- ligand-exchange pathway from Ta(CH3)3Cl2 + Ga(CH3)3 to Ta(CH3)4Cl + Ga(CH3)2Cl in the gas phase: ωB97X-D3(BJ) r(Ta–Cl) of the reacting bond in the first reactant 2.33 Å, Mayer bond index for the Ta-Cl bond that reacts in the first reactant 1.11, Ta Hirshfeld charge (first reactant) 0.68 e, length of the reacting Ga–C bond in the second reactant 1.97 Å, Mayer bond order of the reacting Ga-C bond in the second reactant 1.03, Ga Hirshfeld charge (reactant 2) 0.52 e
- zinc blende GaAs (F-43m), defect pair of antisite Ga on the As sublattice and O replacing As, charge -1, atom: Ga with 4 Ga at 2.34 to 2.41 Å, part of the defect: HSE06 ΔSCF on r2SCAN geometries (remark: such values missed their lab check, which had only other elements; one k-point can split like atoms by about 0.3 eV) Ga 2p XPS chemical shift relative to the defect-free host -1.89 eV
- reaction NH* → H* + N* on Al/Ni-terminated NiAl(110) precovered with 7.5 Al(CH3) per nm², lateral cell area: 0.94 nm²: optB88-vdW//rev-vdW-DF2 (remark: not checked against measurements; an adsorbed state may be short-lived) ΔEr (each adsorbed species calculated separately) 0.80 eV
- the aqueous cleavage of the Ga-P bond of Ga(OH)2(H2O)-PH2 (a cluster model of GaP) by acid hydrolysis with H3O⁺, 1 further explicit water, etchant at 1 mol/L, hydrolysis: LC-ωPBE-D3(BJ)/SMD//B3LYP-D4 (remark: this method missed its lab check; includes the metal's uptake of water; the metal may hold too few waters; with so few waters the separated reactants lie too high, so the etchant seems too reactive) Gibbs energy ΔG of the post-reactive complex relative to the reactants at infinite separation (25 °C) -15.4 kJ/mol